Computed values

G0W0@ωB97X-D3(BJ)//ωB97X-D3(BJ) run on gaseous SnMe3(NEt2), name: (diethylamido)trimethyltin finished: ionization energy of occupied level 1, counted from the highest, degenerate levels grouped = 7.8 eV
r²SCAN + T-matrix and Boltzmann transport run on rock-salt MgO, Cr dopant on a Mg site (Cr(Mg)), RTA at 300 K, 1×10^20 uncharged defects per cm³, each with 4 unpaired electrons (remark: this method missed its lab check; leaves out scattering by the defect's spin or reorientation; may not be converged in the phonon mesh) finished: phonon frequency f_50 at 50% of the accumulated κ_ph = 6.9 THz, Λ_ph at 50% cumulative κ_ph = 23 nm
HSE06 on r²SCAN geometries run on amorphous indium gallium zinc oxide with an atomic ratio of In:Ga:Zn = 3:1:2, O atom (bonded to 4 In; 2.68 Å from the defect) at an O vacancy (charge +2; the missing O was bonded to 2 In, 1 Ga and 1 Zn; nearest metals In at 2.0 Å, Ga at 2.1 Å, In at 2.6 Å, Zn at 2.8 Å and Zn at 3.2 Å) (remark: such values missed their lab check; a learned potential made the glass; includes a lasting rearrangement of the glass) finished: ¹⁷O quadrupole coupling constant (C_Q) = 4.39 MHz
HSE06 run on ZB GaAs, N dopant on an As site adjacent to a Cu dopant on a Ga site (N(As)–Cu(Ga)), lowest-energy configuration for each charge state finished: lowest eigenvalue of the elastic dipole tensor in charge state -2, with the Fermi level at the VBM (positive for lattice expansion) = -15.6 eV, elastic dipole tensor, middle principal component, q = -2, E_F at VBM, positive if the defect expands the lattice = -15.6 eV, elastic dipole tensor, max. principal value (q = -2, E_F at VBM, > 0 for expansion) = -12.9 eV
CCSD(T)//ωB97X-D3(BJ) run on gaseous BCl3(py), name: trichloro(pyridine)boron (remark: not checked against measurements) finished: IP_vert = 10.15 eV, IE_ad = 9.57 eV, vertical electron affinity EA_v = 0.88 eV, EA (adiabatic) = 1.34 eV, VDE of the anion = 1.55 eV
HSE06 run on baddeleyite (ZrO₂), Ti dopant on a Zr site adjacent to a C dopant on an O site (Ti(Zr)–C(O)), charge +1, spin 1/2, on the O site with 3 Zr at a mean 2.09 Å, about C1 symmetry, nucleus: Zr with 6 O at 2.04 to 2.28 Å and 1 C at 2.69 Å, 2.69 Å from the atom with the most spin (remark: this charge is never the stable one) finished: Voronoi spin population of the atom = 0.019 electrons, s-projected spin magnetization within the atom's PAW sphere = 0.002 electrons, p-orbital spin population in the atom's PAW sphere = 0.001 electrons, d-orbital spin population in the atom's PAW sphere = 0.008 electrons, f-orbital spin population in the atom's PAW sphere = 0.001 electrons
r²SCAN run on Ru (Fm-3m), in tension along [221], other stresses relaxed finished: lateral strain ε_lat normal to the plane containing the load axis and [11̄0] at 1% longitudinal tensile strain = -0.4 %, lateral strain ε_lat normal to the plane containing the load axis and [11̄0] at 2.5% longitudinal tensile strain = -0.9 %
ωB97M-V/SMD//B3LYP-D4 run on third intermediate in the aqueous oxidation of the Si-Si bond of Si(SiH3)F2-SiH3 (a cluster model of silicon) by HO2⁻, 1 further explicit water, etchant at 1 mol/L, multistep oxidation; at this point: adduct finished: Si–Si(leaving group) Wiberg bond index = 0.88, partial charge on the central Si from IAO population analysis = 1.19 e, IAO charge on the leaving Si = 0.30 e, WBI of the newly formed Si–O bond = 0.51
r²SCAN with HSE06 band edges run on α-quartz GeO₂ (P3₁21), Br dopant on an O site (Br(O)), best-case growth conditions for incorporation, μ_Br = -1.08 eV and μ_O = -2.64 eV with the elemental standard states as zero (remark: not converged with the cell's size; not checked against measurements) finished: defect formation energy at the valence band maximum (q = +2) = -2.38 eV, defect formation energy at the valence band maximum (q = +1) = -1.73 eV, defect formation energy at the valence band maximum (q = -1) = 7.58 eV, formation energy (E_F = E_g/2) = 1.01 eV
r²SCAN with semicore states run on amorphous InZnO_x (In/Zn = 2/1), Zn atom (bonded to 5 O at 1.94 to 2.16 Å), defect-free, melt-quenched sample 3 (remark: such values missed their lab check; a learned potential made the glass) finished: C_Q(⁶⁷Zn) = -18.2 MHz
r²SCAN run on substitutional Y on the Ti site in amorphous Ti₃₅Al₁₅N₅₀, averaged over the different sites (remark: not checked against measurements; a learned potential made the glass; other atoms move most in some hops; some hops end in hardly any well; only 2 sites gave a value; sites were chosen for an easy hop of the host's atom) finished: barrier to jump into a neighbouring Ti vacancy = 0.44 eV
r²SCAN+rVV10 run on (1̄11) face of monoclinic-phase HfO₂ hydroxylated to 2.3 terminal and 2.3 bridging OH nm⁻² with 2.3 coadsorbed H₂O nm⁻², surface O atom (bonded to H and Hf, and to Zr of the adsorbate; 0.1 Å below the adsorbate-free surface's top heavy atom) beside the adsorbed product of the step O-H* + Zr(NMe2)4 → O-Zr(NMe2)3* + HNMe2, at a coverage of 0.76/nm² (remark: the product may have lower forms) finished: length of the O–H bond = 0.96 Å, length of the O–Hf bond = 2.16 Å, O(surface)-Zr(adsorbate) bond distance = 2.10 Å
transition-state theory on rev-vdW-DF2//r²SCAN+rVV10 run on otherwise H-covered 3C-SiC(001)-2×1, reaction BH3(g) → BH2* + H* (dissociative adsorption) at the two atoms of one dimer (bare Si and bare Si), surface cell area 1.52 nm² (remark: r2SCAN+rVV10 missed its lab check on barriers) finished: log10 of the surface reaction rate constant in s⁻¹, starting from the adsorbed state, at 1100 °C = 11.9, log10 of the surface reaction rate constant in s⁻¹, starting from the adsorbed state, at 1350 °C = 12.0, log10 of the surface reaction rate constant in s⁻¹, starting from the adsorbed state, at 1600 °C = 12.1
r²SCAN with HSE06 band edges run on InAl3P4 (P-43m), Mn on In's site, an ordered alloy (remark: such peaks were too low in GaN; this method missed its lab check on levels) finished: emission peak energy for radiative electron capture in charge state 0 = 1.36 eV
r²SCAN on HSE06 geometries run on β-Ga₂O₃ (C2/m), Zn dopant on a Ga site adjacent to a C dopant on an O site (Zn(Ga)–C(O)), charge 0, spin 1/2, on the Ga site with 4 O at a mean 1.84 Å and the O site with 3 Ga at a mean 1.87 Å, about C1 symmetry, nucleus: Ga with 3 O at 1.84 to 1.88 Å and 1 C at 1.99 Å, 1.99 Å from the atom with the most spin (remark: the isotropic part lacks core polarization; in a test radical the isotropic part was over 25% off the all-electron value) finished: A_iso(⁶⁹Ga) = -29.0 MHz, b(⁶⁹Ga) (axial hf term, A∥ = a + 2b) = 11.2 MHz
transition-state theory on r²SCAN+rVV10 run on single copper adatom at the B-type step edge, with its triangular microfacet, on rhenium (0001) (remark: this method missed its lab check on barriers; only a scale, as the barrier is under 3 kT) finished: k_terrace per path for hopping (T = 400 °C) = 1.4e+11 s⁻¹
r²SCAN run on MoP (P6̄m2), unsupported 3.02-nm-thick nanosheet with (0001) faces, made, conduction along [112̄0] at 300 K, ordered array of 5.5 oxygen adatoms per nm² on the upper face of 19 atomic layers ending in molybdenum on both sides (remark: not checked against measurements) finished: ballistic Landauer conductance per unit width at μ − E_F = -0.2 eV = 19.6 G₀/nm, ballistic Landauer conductance per unit width at μ − E_F = -0.1 eV = 21.2 G₀/nm, ballistic Landauer conductance per unit width at μ − E_F = +0.1 eV = 19.8 G₀/nm, ballistic Landauer conductance per unit width at μ − E_F = +0.2 eV = 19.3 G₀/nm
DD-RSH-CAM run on Si2CN4 (Aea2), W on Si's site finished: zero-phonon energy for electron capture at a centre of charge +1 = 4.14 eV, E_rel (e⁻ capture at q = +1) = 0.84 eV, average phonon energy for electron capture in charge state +1 = 129 meV, lower-bound Huang-Rhys factor for capture of an electron by the defect with charge +1 = 6.5, classical barrier for electron capture by multiphonon emission at a center of charge +1 = 3.23 eV, emission peak energy for radiative electron capture in charge state +1 = 3.30 eV
r²SCAN run on Ru occupying Sc sites at the coincidence-lattice interface of Al₃Sc(111) against Ti-terminated TiN(111), area per solute 0.87 nm², supercell with 1:4 surface cells, rotation angle 0°, in-plane strains in TiN of -3.4% and -3.4% (remark: this method missed its lab check; an idealized interface, with no sites tried inside the TiN; the conductor would break within itself first) finished: Rice-Wang change in work of separation per solute atom, solute on the TiN fracture surface (negative if embrittling) = 2.80 eV, ΔW_sep/A, solute on the TiN fracture surface = 0.52 J/m²
DD-PBE0 on HSE06 geometries run on ZrSiO4 (I41/amd), P on Si's site next to Y on Zr's site, charge +1, spin 1/2, about Cs symmetry, nucleus: Zr with 8 O at 2.06 to 2.28 Å, 2.28 Å from the atom with the most spin (remark: the isotropic part is numerically unsure by about 3 MHz; the isotropic part lacks core polarization) finished: ⁹¹Zr isotropic hyperfine coupling constant = 6.51 MHz
ωB97M-V//ωB97X-D3(BJ) run on gas-phase dissociation MgCp2(OH2)⁻ (rearranged) → MgCp(OH2)⁻ (as loosely held pieces) + Cp (remark: not checked against measurements; more diffuse functions might bind the anion more) finished: E_diss at 0 K = 2.44 eV
harmonic transition-state theory on r²SCAN+rVV10//rev-vdW-DF2 run on decomposition of adsorbed CH₃CH₂CH₂CH₃ to adsorbed CH₃CH₂CH₂CH₂ and adsorbed H on silicon-terminated TiSi(210) (indexed with b < c < a) (remark: the same calculation in rev-vdW-DF2 missed its lab check on barriers) finished: log10 of the forward rate coefficient in s⁻¹ at 200 °C = 1.5, log10 of the forward rate coefficient in s⁻¹ at 300 °C = 3.4, log10 of the forward rate coefficient in s⁻¹ at 400 °C = 4.7, log10(k_rev/s⁻¹) at 300 °C, per site at unit coverages = 7.2, reactive sticking coefficient at 300 °C (log10) = -8.3
LAK ΔSCF on r²SCAN geometries run on amorphous GaZnO_x (Ga/Zn = 5/1), O atom (neighbours Ga at 1.91 Å (which has 4 O), Ga at 1.92 Å (4 O), Ga at 1.95 Å (5 O); 1.63 Å from the defect) at an O vacancy (charge +2; the missing O was bonded to 2 Ga and 1 Zn; nearest metals Ga at 1.8 Å, Zn at 2.4 Å, Ga at 2.5 Å, Ga at 3.2 Å and Ga at 3.5 Å) (remark: not checked against measurements; a learned potential made the glass; without the cell's charged background, about 0.2 eV higher per unit of positive charge) finished: ΔBE(O 1s) relative to the O mean in the defect-free film = 0.53 eV
transition-state theory on r²SCAN+rVV10 run on isolated Ta adatom on Os(0001) at an A step (square microfacet) (remark: this method missed its lab check on barriers) finished: single-path rate of adatom descent at the step via the hopping mechanism at 25 °C = 8.1e-10 s⁻¹, single-path rate of adatom descent at the step via the hopping mechanism at 100 °C = 1.7e-05 s⁻¹, single-path rate of adatom descent at the step via the hopping mechanism at 250 °C = 1.4 s⁻¹, single-path rate of adatom descent at the step via the hopping mechanism at 400 °C = 760 s⁻¹